Calculated properties

1. Cu2TeF6 (P-31m): DFT-r2SCAN electron effective mass m* 0.56 m_0